Simulation summary

formula	space group	theory	calculated band gap [eV]
TaVB4	Immm	BEEF-vdW	0.00